First-principles data

Crystal  Space group  Case  Functional  Remark  Result  measured
NbO  R-3m  on the lattice of VO  r²SCAN  -  density of states within about 0.2 eV of the Fermi level 0.352 states/eV per atom; mean Fermi velocity 9.276 10⁵ m/s  -
Au2 Na2 Se4 Th1  C2/m, No. 12  -  MGGAC  -  electron effective mass 0.34 electron masses  -
Al2 O6 Sr3  I4/mmm, No. 139  -  vdW-DF-cx  -  calculated band gap 2.03 eV  Al2 O6 Sr3 (Pa-3): band gap 6.3 eV
Ga1 O4 Sr2  I4/mmm, No. 139  cell parameters taken from Sr<sub>2</sub>AlO<sub>4</sub>  GGA-PBEsol  doubtful  resistivity from phonons at 300 K (in the basal plane) 90.76 μΩ cm; resistivity from phonons at 300 K (along c) 152.0 μΩ cm; electron-phonon coupling constant λ 0.440; electrons' mean free path at 300 K 1.939 nm  -
Nb1 Sb1 W2  P4<sub>2</sub>/mmc, No. 131  -  SOGGA11  -  density of states within about 0.2 eV of the Fermi level 0.531 states/eV per atom  -
Cs1 H2 I4 K1  I422, No. 97  -  SCAN  -  calculated smallest direct gap 4.288 eV  -
Ag5 In1  P4/mmm, No. 123  -  HSE  -  density of states within about 0.2 eV of the Fermi level 0.257 states/eV per atom  -
Al4TiSnO10  Amm2  -  r²SCAN+D3(BJ)-ATM  -  formation energy -3.01 eV per atom  -